Computed values

At the PET-OMAD-S (machine-learned potential) level, Cd1 Mg1 S1 Se1 [#156] (+3.6% strain applied along the [11-20] axis) shows an energy difference ΔE with respect to the unstrained lattice of 4.138 meV/atom and a tension-positive uniaxial stress of 1.478 GPa.
According to PET-MAD-S 1.6 (machine-learned potential), B20 NiSi (under biaxial strain of -0.8% in the (001) plane) has an energy difference ΔE with respect to the unstrained lattice of 0.170 meV/atom and an average of the two in-plane principal stresses (tension taken as positive) of -0.223 GPa.
At the MACE-MPA-0+D3(BJ) (machine-learned potential) level, H1 Li1 [#225] (under biaxial strain of -3% in the (111) plane) shows an energy difference ΔE with respect to the unstrained lattice of 7.212 meV/atom and an average of the two in-plane principal stresses (tension taken as positive) of -5.423 GPa.
According to SevenNet-l3i5+D3(BJ) (machine-learned potential), ordered InP0.5As0.5 [#115] (under +4.5% shear between [001] and [100]) has an energy difference ΔE with respect to the unstrained lattice of 5.764 meV/atom and a shear stress component of 1.526 GPa.